First-principles data

With PBEsol ΔSCF on HSE06 geometries, we obtain for an O atom (bonded to 1 Ga at 1.89 Å, 2 Zn at 2.00 to 2.02 Å and 1 Hf at 2.32 Å; 2.8 Å from the defect's centre; 0.6 Å into the amorphous InGaZn4O7 from the interface) at an O vacancy with 2 N in place of 2 O beside it (charge 0; 1.1 Å into the amorphous InGaZn4O7 from the interface) in a stack of amorphous HfO2 on amorphous InGaZn4O7 (remark: atoms' shifts narrowly missed their lab check; one small model of the interface; includes a wider rearrangement of the stack) a core-level O 1s binding-energy shift (relative to the mean line inside the amorphous InGaZn4O7 without the defect) of -0.46 eV, an initial-state part of the O 1s shift (relative to the mean line inside the amorphous InGaZn4O7 without the defect) of -0.59 eV and a final-state (screening) part of the O 1s shift (relative to the mean line inside the amorphous InGaZn4O7 without the defect) of 0.13 eV.
Calculations on a freestanding nanowire (growth direction [100], diameter 1.57 nm) of TiSi2 in Fddd, No. 70 (bulk lattice parameters ordered a < b < c, periodic unit Ti22Si44 with 66 atoms) with r2SCAN meta-GGA (remark: partly reconstructed from the ideal cut) yield a mean change in bond length on relaxing from the ideal cut of 0.6 % and a largest distance between nuclei across the wire of 15.3 Å.
With r2SCAN+rVV10, we obtain for a short-circuited IrO2(100)/Hf0.5Zr0.5O2(001)/IrO2(100) capacitor with a polar Pca2_1 film and O-terminated electrodes (10 cation planes thick, ordered alloy, rutile IrO2 strained to fit the film, abrupt single-domain model, polarization counted from cubic fluorite, at the interface that the polarization points away from) (remark: not checked against measurements; the film became distorted at an interface; the film reconstructed here) a distance from the film's outermost cations to the electrode's first plane of 1.73 Å, a buckling of the electrode's first plane of 0.39 Å, a Bader charge of the nearer half of the electrode of -0.64 e/nm², a mean Bader charge of the film's outermost O of -1.08 e and a greatest height of the film's O beyond its outermost cations of 1.53 Å.
Calculations on gaseous As(SMe)3 (name: tris(methanethiolato)arsine) with binary-encounter-Bethe (BEB) theory on G0W0 levels//ωB97X-D3(BJ) (remark: not checked against measurements) yield a total electron-impact ionization cross section at 70 eV of 26.3 Å², a total electron-impact ionization cross section at 100 eV of 24.6 Å², a total electron-impact ionization cross section at 200 eV of 18.5 Å², a total electron-impact ionization cross section at 500 eV of 10.3 Å² and a total electron-impact ionization cross section at 1000 eV of 6.15 Å².
With r2SCAN ΔSCF on r2SCAN+rVV10 geometries, we obtain for an O atom (in C4H10AlO2; bonded to C and Al; one of 2 alike) of the adsorbed product of the step O-AlMe(OiPr)* + H2O2 → O-Al(OMe)(OiPr)* + H2O (earlier: AlMe2(OiPr) monomer binds at O-H and loses Me as CH4) on hydroxylated α-Al2O3(0001) termination with 15.3 μ-OH/nm² (adsorbate coverage of 0.73 per nm²) (remark: not checked against measurements; the product may have lower forms) a core-level O 1s binding-energy shift (relative to O bonded to C and Al in gaseous AlMe2(OiPr)) of -1.77 eV, an initial-state part of the O 1s shift (relative to O bonded to C and Al in gaseous AlMe2(OiPr)) of -1.30 eV and a final-state (screening) part of the O 1s shift (relative to O bonded to C and Al in gaseous AlMe2(OiPr)) of -0.47 eV.
Calculations on a Zn atom (bonded to 4 O; 3.83 Å from the defect) at interstitial H (charge -1; as H on metal; nearest metals In at 2.0 Å, In at 2.1 Å, In at 2.8 Å, In at 3.0 Å and Zn at 3.0 Å) in amorphous InZnO_x (In/Zn = 2/1) with LAK on r2SCAN geometries (remark: such values missed their lab check; a learned potential made the glass; usually not the lowest form at this charge; includes a lasting rearrangement of the glass) yield a quadrupole coupling C_Q of ⁶⁷Zn of 23.9 MHz.
With B3LYP-D4/C-PCM, we obtain for the first transition state in the aqueous cleavage of the Si-O bond of Si(CF3)(OH)2-OSiH3 (a cluster model of a low-k film or a silane's monolayer) by OH⁻ (3 further explicit waters, etchant at 1 mol/L, associative path; at this point: Si-O forms and 2 H transfers) a Si-O distance (bond to the leaving group) of 1.646 Å, a magnitude of the imaginary frequency of 137 cm-1, a Si-O distance (forming bond) of 2.229 Å and an angle between the forming bond and the bond to the leaving group of 84 degrees.
With ωB97M-V/SMD//B3LYP-D4, we obtain for the first transition state in the aqueous cleavage of the Si-O bond of Si(CH3)2-O in the ring Si(CH3)2O(SiH2O)3 (a cluster model of a low-k organosilicate) by F⁻ (3 further explicit waters, etchant at 1 mol/L, associative path; at this point: Si-F forms) a Si-O Wiberg bond order (bond to the leaving group) of 0.68, an intrinsic atomic orbital charge on the central Si of 1.67 e, an intrinsic atomic orbital charge on the leaving O of -1.00 e and a Si-F Wiberg bond order (forming bond) of 0.23.
Calculations on an ordered monolayer of the carboxylic acid C7HF5O2 (R-COOH → RCOO* + ½ H2, R = pentafluorophenyl) on unmodified TiN (100) surface (packing density 3.2 molecules/nm², 2 per supercell) with optB88-vdW on rev-vdW-DF2 geometries (remark: not checked against measurements) yield a reaction energy per molecule (from the uncoated surface and the gas, negative if favourable) of -3.02 eV.
Calculations on a Si vacancy near the Al2O3/Si(001) interface (4.6 Å inside the Si at interface 1, the upper (001) face against Al2O3, a site bonded to 4 Si, Fermi level at Si VBM, with Si as reservoir) with HISS (remark: one site in one model; the defect moves or rebonds away from this site; a nearby site is lower; a lower state of another sort isn't counted; not checked against measurements) yield a formation energy (charge -2) of 5.84 eV.
With rev-vdW-DF2, we obtain for the band of the bend of CH bonded to two C (the 4th highest in wavenumber of 8 such; 2 modes per cell) at the reacting site after the step O-H* + SiPh(OMe)3 → O-SiPh(OMe)2* + MeOH on α-cristobalite SiO2(101) with 4.9 single silanols per nm² (1.6 nm² cell) (remark: such values missed their lab check in r2SCAN+rVV10; the product may have lower forms) a harmonic wavenumber (intensity-weighted mean) of 980 cm-1.
With r2SCAN on PBEsol geometries, we obtain for copper atoms randomly occupying nickel lattice sites in NiAl in Pm-3m, No. 221 (11.8 defects per 100 lattice sites, i.e. 24% of the Ni sublattice) a rough share of the projected density of states at the Fermi level (on Ni) of 80 %, a rough share of the projected density of states at the Fermi level (on Al) of 11 % and a rough share of the projected density of states at the Fermi level (on Cu) of 9 %.
Calculations on the breaking of the Al-N bond in a cluster model of AlN, AlCl2(H2O)-NHAl(OH)2(H2O), on reaction with F⁻ in the aqueous phase (1 M etchant, 3 more waters treated explicitly, bond from the metal to the incoming group forms first) with ωB97M-V/C-PCM//B3LYP-D4 (remark: this method missed its lab check; includes the metal's uptake of water; the metal may hold too few waters; forms with a further bridge, which can be much lower, were left out) yield a Gibbs energy of the reactant complex relative to the separated reactants (25 °C) of -53.3 kJ/mol, a Gibbs energy of the first transition state relative to the separated reactants (Al-F forms and 2 H transfers, 25 °C) of -3.9 kJ/mol, a Gibbs energy of the intermediate relative to the separated reactants (with the bond whole and a new group other than water on the metal, 25 °C) of -74.3 kJ/mol, a Gibbs energy of the second transition state relative to the separated reactants (Al-N breaks, 25 °C) of -22.0 kJ/mol and a Gibbs energy of the product complex relative to the separated reactants (25 °C) of -83.0 kJ/mol.
With r2SCAN+rVV10, we obtain for a Cl atom (bonded to 2 Ga of the surface) of reacted Cl2 (split into Cl (on O) and Cl (on Ga)) on adsorbate-free β-Ga2O3(010) (adsorbate coverage of 0.73 per nm²) (remark: the surface is metastable, as it has a lower form; other products may be lower) a shortest bond length Cl-Ga (to the surface) of 2.25 Å, a longest bond length Cl-Ga (to the surface) of 2.43 Å and a height above the adsorbate-free surface's top heavy atom of 1.6 Å.
Calculations on one H2O molecule in Hf2Si2O5N2 (amorphous) (most stable location in one simulation box, center-to-nearest-atom distance in undisturbed glass: 2.22 Å, shortest contact: H···O 1.61 Å) with r2SCAN+rVV10 (remark: not checked against measurements; a learned potential made the glass; bonds of the glass change; for the intact gas, which may also react with the glass) yield a solution energy (from the free gas, negative if bound) of -1.84 eV and a zero-point correction to the solution energy of 0.11 eV.
With HISS, we obtain for Al on Ga's site next to Be on Ga's site in wurtzite GaN in P63mc (net spin 1 μB at charge 0 and 0 μB at charge -1) (remark: such barriers missed their lab check, and real ones can be far lower) a classical capture barrier from the configuration-coordinate curves (electron capture at charge 0) of 1.88 eV.
With rev-vdW-DF2, we obtain for a bilayer of ZrSSe (S-Zr-Se from the bottom) midway between AbC AbC and AbC BcA stacking (stacking listed bottom to top, anions in uppercase) (remark: not checked against measurements) an electrostatic potential step (vacuum above minus below) of -90.8 mV.
Calculations on Ni replacing Si (NiSi) in sinoite (Si2N2O) (charge 0, spin 2, about C1 symmetry, nucleus: N with 2 Si at 1.69 Å and 1 Ni at 1.85 Å, 1.85 Å from the atom with the most spin) with PBEsol on HSE06 geometries yield an isotropic ¹⁴N hyperfine coupling a of 9.13 MHz, an axial ¹⁴N hyperfine coupling b (A∥ = a + 2b) of -2.21 MHz, a quadrupole coupling eQVzz/h of ¹⁴N of -0.86 MHz and a net spin on the atom (in its Voronoi cell) of 0.357 electrons.
With transition-state theory on RPBE with r2SCAN+rVV10's prefactor, we obtain for W/Os(0001) (single adatom) (remark: the same calculation in r2SCAN+rVV10 missed its lab check on barriers) a rate per path of hopping in the easiest direction (25 °C) of 10 s⁻¹, a rate per path of hopping in the easiest direction (100 °C) of 2000 s⁻¹, a rate per path of hopping in the easiest direction (250 °C) of 820000 s⁻¹ and a rate per path of hopping in the easiest direction (400 °C) of 2.3e+07 s⁻¹.
With r2SCAN on r2SCAN+rVV10 geometries, we obtain for the reaction Ge-Se + H2 → Ge-H + H-Se of one molecule with one Ge-Se bond in GeSe (amorphous) (one bond picked for low TS energy, r = 2.53 Å, attacked Ge coordination: 2 Se + 1 Ge, leaving Se coordination: 2 Ge, angle at leaving atom: 99°) (remark: not checked against measurements; a learned potential made the glass) an energy of the molecule beside the bond before it reacts (relative to the free gas and the empty glass) of 0.11 eV.
With r2SCAN meta-GGA, we obtain for Ge at the (10-12)[1-210] symmetric tilt grain boundary in hcp Ru (substituting on the most open Ru site, one solute atom per 0.69 nm²) (remark: this method missed its lab check) a segregation energy from a substitutional site in bulk Ru (negative if bound) of 0.00 eV.
With r2SCAN meta-GGA, we obtain for an H atom (of a hydroxyl; nearest O at 0.972 and 2.41 Å; its O has Zn at 2.08 Å (which has 4 O), In at 2.17 Å (6 O), Zn at 2.21 Å (6 O)) at interstitial H (charge +1; as a hydroxyl; nearest metals Zn at 2.5 Å, In at 2.6 Å, Zn at 2.7 Å, Ga at 2.9 Å and Zn at 2.9 Å) in amorphous In-Ga-Zn oxide (In:Ga:Zn = 2:1:1) (remark: such values missed their lab check, which had only other elements; a learned potential made the glass; includes a lasting rearrangement of the glass) a quadrupole coupling C_Q of ²H of 0.282 MHz and a field-gradient asymmetry η of 0.05.
Calculations on the dissociation of adsorbed SiI3OCH3 into adsorbed CH3O and SiI3 on Si-terminated ZrSi2(021) (lattice parameters c < a < b) with optB88-vdW//rev-vdW-DF2 (remark: not checked against measurements) yield a reaction energy (each species adsorbed separately) of -1.36 eV.
With r2SCAN meta-GGA, we obtain for an O atom (bonded to 3 In; 3.48 Å from the defect) at an O vacancy holding one H (charge +1; as H on metal; the missing O was bonded to 3 Ga; nearest metals Ga at 1.7 Å, Ga at 1.9 Å, Ga at 2.4 Å, Ga at 3.6 Å and Ga at 3.8 Å) in amorphous 1:4:1 indium-gallium-zinc oxide (remark: not checked against measurements; a learned potential made the glass; without the cell's charged background, about 0.2 eV higher per unit of positive charge; with the core hole its sign may differ) an initial-state O 1s binding-energy shift (relative to its element's mean in the defect-free film) of -0.65 eV and an initial-state O 1s binding-energy shift (relative to the same atom without the defect) of 0.13 eV.